First-principles data

ZrHf3O8 [R-3m, no. 166], at a pressure of 15 GPa by WC => hole mass (harmonic mean over directions) 0.706 m_e
ZnSrBaP2 [Cmc21, no. 36] by GLLB-SC => hole mass (harmonic mean over directions) 0.404 m_e
ZrHfN2O [I4mm, no. 107] by LDA+U (remark: doubtful) => hole mass (harmonic mean over directions) 0.570 m_e
CeNF [R-3m] by r²SCAN => hole mass (harmonic mean over directions) 1.472 m_e, shear modulus (Hill average) 63.00 GPa, Young's modulus (Hill average) 163.7 GPa, elastic constant C11 222.7 GPa, elastic constant C12 99.31 GPa